## BiZn₂BaP (space group F222)
DFT-HSE06 results
calculated band gap Eg: 0.00 eV

## GaIn₄P₃Sb₂ (space group R3m)
HISS results
calculated band gap Eg: 0.00 eV

## Zr3N4 (space group Fd-3m)
evGW@r²SCAN results
calculated band gap Eg: 1.18 eV
expt.: Zr3N4 (phase not stated): band gap = 2.2 eV (approximate value)

## Ga₃Cd₃Sb₃Se₂S (space group Cm)
mBEEF results
calculated band gap Eg: 0.57 eV

## AlO (space group I4/mmm)
DFT-PBEsol results
calculated band gap Eg: 2.61 eV

## RuB (space group P-6m2), under biaxial strain of +3.6% in the (11-20) plane
LAK results
calculated band gap Eg: 0.00 eV

## VTiC (space group Pmn2₁)
HSE12+SOC results
calculated band gap Eg: 0.00 eV

## K₆Fr₂Te₃Se (space group Fmm2), using the Fr₂Rb₆Te₃Se cell parameters
DFT-PBEsol results
calculated band gap Eg: 1.49 eV